[r²SCAN] Rh2Sb2Sr [C2/m]: field gradient Vzz (Sb) = 23.1 ×10²¹ V/m², field gradient's asymmetry (Sb) = 0.12, quadrupole coupling size (Sb) = 304 MHz, highest NQR line (Sb) = 90.9 MHz
[r²SCAN] Mo2RuV3 [P4/mmm]: colour CIELAB (L*) = 83, colour CIELAB (a*) = 1, colour CIELAB (b*) = 2, colour CIELAB (C*) = 2
[r²SCAN+rVV10 shifted to the HSE06 gap] C6H12ClNO3 [P21]: onset of direct absorption at 1 per μm = 6.34 eV, calculated onset above band gap = 0.14 eV, onset of direct absorption at 10 per μm = 6.75 eV, direct absorption at 589 nm = 0.00 per μm, efficiency of an ideal solar cell 0.5 μm thick by direct absorption = 0.0 %
[r²SCAN] CrNb2 [I4/mmm]: magnetisation = 0.078 T, spin polarisation at Fermi level = -34 %
[r²SCAN] Ba6W2ON6 [R-3]: electron density of states mass = 3.3 m_e, effective density of conduction states at 300 K = 1.5e+20 per cm³, distance to the next conduction band = 0.86 eV, hole mass = 1.8 m_e, hole density of states mass = 2.2 m_e, effective density of valence states at 300 K = 8e+19 per cm³
[r²SCAN+rVV10] Bi6CdI4S8 [P-1]: band centre from the valence band top (filled shells, S 3p) = -1.97 eV, electrons per atom (filled shells, I 5p) = 5.3, band centre from the valence band top (filled shells, I 5p) = -1.50 eV
[r²SCAN] ZnTiTeO6 [P-31c]: electron mass (in the ab plane) = 0.79 m_e, electron mass (along c) = 4.9 m_e
[r²SCAN] Ga2PdPt3 [Pmc21]: field gradient Vzz (Pd) = -4.34 ×10²¹ V/m², field gradient's asymmetry (Pd) = 0.45, quadrupole coupling size (Pd) = 69.3 MHz, highest NQR line (Pd) = 20.1 MHz
[r²SCAN] Sr6AgAu [P-31c]: mean Bader charge (Sr) = 0.88 e, mean Bader charge (Ag) = -2.45 e, mean Bader charge (Au) = -2.80 e
[r²SCAN] H6Ti5 [Immm]: interband ε2 (3 eV) = 15, interband ε2 (5 eV) = 3.8
[r²SCAN+rVV10] La2Te4Y [I-42d]: nearest neighbours (Y–Te) = 3.13 Å, nearest neighbours (La–Te) = 3.21 Å
[r²SCAN shifted to the HSE06 gap] Gd4S12Si3 [R3c]: refractive index at 589 nm (across c) = 2.60, refractive index at 589 nm (along c) = 2.61